DFT results

ZrTiSnS$_{6}$ (P3m1, no. 156), -2% strain applied along the [11$\bar{2}$0] axis by rVV10 → lowest q = 0 optical phonon frequency ν$_{opt}$ (minus sign if imaginary) -57.59 cm-1